Calculated properties

Calculations on the electron-induced heterolytic cleavage TaF5(AsH3) → TaF4(AsH3)⁺ + F⁻ in the gas phase with CCSD(T)//ωB97X-D3(BJ) (remark: not checked against measurements) yield a thermochemical threshold at 0 K of 9.50 eV.

Calculations on the gas-phase dissociative ionization e⁻ + PH2(NiPr2) → PH2⁺ + NiPr2 + 2 e⁻ with CCSD(T)//ωB97X-D3(BJ) (remark: not checked against measurements) yield a thermochemical threshold at 0 K of 12.51 eV.

Calculations on the gas-phase dissociative ionization e⁻ + MgCp(SiH3) → Mg(SiH3) + Cp⁺ + 2 e⁻ with r2SCAN-D4//ωB97X-D3(BJ) (remark: not checked against measurements) yield a thermochemical threshold at 0 K of 11.69 eV.

With PBE0-D3(BJ)//ωB97X-D3(BJ), we obtain for the gas-phase dissociative ionization e⁻ + PtHMe(cod) → PtMe(cod) + H⁺ + 2 e⁻ (cod: 1,5-cyclooctadiene) (remark: not checked against measurements) a thermochemical threshold at 0 K of 17.03 eV.